DFT results

WC run on PtMoS4 (space group P2/m), under an applied pressure of 2 GPa finished: electronic density of states near the Fermi level (within about 0.2 eV) = 0.562 states/eV per atom
DFT (PBE) run on RuNiAl2 (space group P4/mmm), (001)-plane biaxial strain: -1% finished: electronic density of states near the Fermi level (within about 0.2 eV) = 0.346 states/eV per atom, mean Fermi velocity ⟨vF⟩ = 5.358 10⁵ m/s
PW91 run on TiVSi2 (space group Immm), +1% uniaxial strain along [001] finished: electronic density of states near the Fermi level (within about 0.2 eV) = 0.645 states/eV per atom, mean Fermi velocity ⟨vF⟩ = 4.048 10⁵ m/s
DFT (PBE) run on SrAl2SnO6 (space group P4/mmm) finished: electronic density of states near the Fermi level (within about 0.2 eV) = 0.237 states/eV per atom
PBE+D3(BJ) run on VTiSSe3 (space group Pm) finished: electronic density of states near the Fermi level (within about 0.2 eV) = 0.523 states/eV per atom, spin polarization near the Fermi level = 42.77 %, maximum local spin moment = 0.910 μ_B
DFT (PBEsol) run on Ti3Co2Al2 (space group C2/m), -0.75% biaxial strain in the (001) plane finished: electronic density of states near the Fermi level (within about 0.2 eV) = 0.875 states/eV per atom, strain energy Es = 0.893 meV atom⁻¹, average of the two in-plane principal stresses (tension taken as positive) = -1.581 GPa
PBE+D3(BJ) run on AsVS2Se2 (space group P3m1) finished: electronic density of states near the Fermi level (within about 0.2 eV) = 0.401 states/eV per atom, spin polarization near the Fermi level = -24.23 %, maximum local spin moment = 0.694 μ_B
DFT (PBEsol) run on rutile IrO2 finished: electronic density of states near the Fermi level (within about 0.2 eV) = 0.474 states/eV per atom